{"compound": "beta-trisilicon tetranitride", "system": "germanium on the silicon site, charge -2, atom: N with 2 Si at 1.62 Å, 1.8 Å from the defect", "method": "r2SCAN meta-GGA", "net Bader charge on N in the ground state [e]": -2.23, "N Bader charge variation ΔQ with respect to the perfect lattice [e]": 0.10}